We ran transition-state theory on r2SCAN+rVV10 (no better than guessing on published processes) on the initial uptake of dichlorobis(cyclopentadienyl)hafnium with no inhibitor on Cu2O(100) at a bridging OH coverage of 5.6 nm⁻² (a proxy for the native oxide on Cu) versus amorphous SiO2 at a surface OH coverage of 4.1 nm⁻² (P_prec = 10 Pa) (remark: this method missed its lab check on sticking probabilities; first steps on ideal surfaces, not a film's selectivity; one patch of a glass that a learned potential made; the limits are for a further step that takes 1 s or no time; the reference surface relaxed to a lower form; the slab has a lower form; this approach missed its lab check on selectivity; uptake on SiO2 may be too low) and found that its lower-bound log₁₀ uptake-rate ratio, oxidised Cu/SiO2, at 150 °C is 0.0 and its upper bound of the log10 uptake-rate ratio of oxidised Cu to SiO2 at 150 °C is 2.0.